| Formula | Space group | Case | Method | Result |
|---|---|---|---|---|
| Li5Cd4In2VS12 | P-4 | - | DFT (r2SCAN) | mass density 3.47 g/cc; energy above the lowest-energy combination of other phases 31 meV/atom; E_coh per atom 3.41 eV atom⁻¹ |
| ScInF6 | R-3 | - | hybrid DFT (HSE06) | calculated electronic band gap 8.37 eV |
| Ti2W3B6 | I41md | - | DFT (r2SCAN) | magnetic moment per atom 0.00 μB/atom |
| Ba3B2 | P4/mbm | - | DFT (r2SCAN) | mass density 4.67 g/cc; E_coh per atom 3.46 eV atom⁻¹; D(E_F) 0.55 per eV per atom |
| MgCoCu | P-4m2 | double counting: fixed, bands: pbesol, kelvin: 600 | PBEsol+DMFT at 600 K with a fixed double counting | magnetic-ion PDOS normalized to the total DOS at the poorer DMFT gap edge (0 when the gap is absent or determined by a wide band) 0.00 % |
| MoMn2C | Cmcm | double counting: fixed, bands: pbesol, kelvin: 600 | PBEsol+DMFT at 600 K with a fixed double counting, paramagnetic | PM-state E_gap (DMFT) 0.0 eV; DMFT mass enhancement 2.20; DMFT electronic specific heat coefficient per formula unit 30.3 mJ/(mol K²); DMFT long-time local moment along one axis in the paramagnetic state, maximum over sites 1.04 μB; max. local √⟨m_z²⟩ (DMFT) 2.26 μB |
| C2F4 | P21/c | - | hybrid DFT (HSE06) | calculated electronic band gap 6.46 eV |
| Mn2VS4 | P4122 | - | r²SCAN+rVV10 | volume per atom 18.6 Å^3/atom |
| LiYTeSe | R3m | - | r²SCAN+rVV10 | volume per atom 25.6 Å^3/atom |
| YMg3AsP2 | P21/m | - | r²SCAN+rVV10 | magnetic moment per atom 0.00 μB/atom |
| SrMgIn2O5 | P21/m | - | DFT (r2SCAN) | E_form -2.32 eV atom⁻¹ |
| LaTa5N4 | I-4m2 | - | DFT (r2SCAN) | E_form -1.07 eV atom⁻¹ |
| HfTi2C3 | Immm | - | DFT (r2SCAN) | rigidity modulus 187 GPa; Young's modulus E 451 GPa |
| LaAu3Zn5 | P21/m | - | DFT (r2SCAN) | E_form -0.46 eV atom⁻¹ |
| SrZr2O5 | P-3 | - | DFT (r2SCAN) | calculated smallest direct band-gap energy E_g,dir 3.27 eV |
| YMo2N5 | P4212 | - | DFT (r2SCAN) | calculated electronic band gap 0.91 eV |